{"formula": "RbYSSe", "sg": "R3m", "xc": "r²SCAN", "density [g/cc]": 4.086, "mean NN distance [Å]": 2.952, "cell length a [Å]": 4.142, "cell length c [Å]": 23.42, "average distance from the Rb site to its 6 nearest neighbors [Å]": 3.379}
{"formula": "Fr₂NaBiH₂F₄", "sg": "I4/mmm", "xc": "r²SCAN", "density [g/cc]": 6.302, "mean NN distance [Å]": 2.466, "cell length a [Å]": 6.544, "cell length c [Å]": 9.303, "average distance from the Na site to its 6 nearest neighbors [Å]": 2.374}